{"compound": "triclinic O5V3", "space_group": "P-1", "method": "r2SCAN+U", "mean net atomic charge of V from Bader analysis [e]": 2.04, "mean net atomic charge of O from Bader analysis [e]": -1.22}
{"compound": "(NH4)2TeBr6", "space_group": "Fm-3m", "method": "HSE06", "theoretical E_gap [eV]": 2.33}
{"compound": "rhombohedral CFO3Rb3", "space_group": "R-3c", "method": "r2SCAN", "number of electrons in occupied 4p states per Rb atom": 6.0, "rubidium 4p band centre (filled states only, valence band top at zero) [eV]": -9.79, "number of electrons in occupied 2p states per C atom": 1.4, "carbon 2p band centre (filled states only, valence band top at zero) [eV]": -5.59, "number of electrons in occupied 2p states per O atom": 4.9, "oxygen 2p band centre (filled states only, valence band top at zero) [eV]": -2.74}
{"compound": "tetragonal GePd2Ti", "space_group": "I4/mmm", "method": "r2SCAN", "number of electrons in occupied 4d states per Pd atom": 9.3, "normalized first moment of the occupied Pd 4d projected density of states about EF [eV]": -3.89, "number of electrons in occupied 3d states per Ti atom": 2.8, "normalized first moment of the occupied Ti 3d projected density of states about EF [eV]": -2.51, "number of electrons in occupied 4s states per Ge atom": 1.4, "normalized first moment of the occupied Ge 4s projected density of states about EF [eV]": -9.42}
{"compound": "hexagonal LaTe", "space_group": "P63/mmc", "method": "r2SCAN+rVV10", "ρλ along the worst axis [×10⁻¹⁶ Ω m²]": 104}
{"compound": "CaRhBN", "space_group": "P4/nmm", "method": "r2SCAN", "B0 [GPa]": 149}
{"compound": "Sr2PdAuIn4", "space_group": "Amm2", "method": "r2SCAN", "elastic modulus c44 [GPa]": 22.6, "elastic modulus c55 [GPa]": 22.6, "elastic modulus c66 [GPa]": 48.1}
{"compound": "rhombohedral Gd7O12", "space_group": "R-3", "method": "r2SCAN", "elastic modulus c11 [GPa]": 199, "elastic modulus c12 [GPa]": 122, "elastic modulus c13 [GPa]": 94.9, "elastic modulus c33 [GPa]": 221, "elastic modulus c44 [GPa]": 29.9, "elastic modulus c14 [GPa]": 1.8}